DFT results

Lu2AlSi2 (Immm), r2SCAN structure, axes a < b < c | LAK + Boltzmann transport with a constant mean free path (remark: the same calculation in r2SCAN missed its lab check; so anisotropic that a polycrystal's value can lie far from the mean) | ordinary weak-field Hall coefficient at 295 K (negative if electron-like) (field along a) 4.53 ×10⁻¹⁰ m³/C | ordinary weak-field Hall coefficient at 295 K (negative if electron-like) (field along b) 5.78 ×10⁻¹⁰ m³/C | ordinary weak-field Hall coefficient at 295 K (negative if electron-like) (field along c) 2.66 ×10⁻¹⁰ m³/C | ordinary weak-field Hall coefficient at 295 K (negative if electron-like) (averaged over directions) 4.32 ×10⁻¹⁰ m³/C
InGaZnO4 in the amorphous state, O atom (bonded to 3 In and 1 Zn; 3.40 Å from the defect) at interstitial H (charge -1; as a hydroxyl; nearest metals In at 2.5 Å, Ga at 2.6 Å, Ga at 2.7 Å, In at 2.8 Å and Ga at 2.9 Å) | HSE06 on r²SCAN geometries (remark: such values missed their lab check; a learned potential made the glass; metals trap two of the electrons, and in HSE06 such forms are almost never as stable as charge +1) | quadrupole coupling C_Q of ¹⁷O 3.16 MHz
amorphous HfO2 with 6.7 OH per nm², surface Hf atom (bonded to 6 O, and to O of the adsorbate; 3.3 Å below the adsorbate-free surface's top heavy atom) beside intact adsorbed CF3COOH, coverage 0.84 per nm² | HSE06 ΔSCF on r²SCAN+rVV10 geometries (remark: its lab check passed, but had no case like this; one small patch, and a learned potential made the glass; at best metastable, as a reacted form is lower; a bond of the surface opens; less sure for a transition metal in a compound) | core-level Hf 4f7/2 binding-energy shift (relative to the substrate's own line) 0.19 eV
gas-phase electron-impact dissociative ionization TaCl2Br2 + e⁻ → Cl⁺ + TaClBr2 + 2e⁻ | PBE0-D3(BJ)//ωB97X-D3(BJ) (remark: not checked against measurements; a ground state's spin is unsure) | thermochemical threshold energy at 0 K 17.44 eV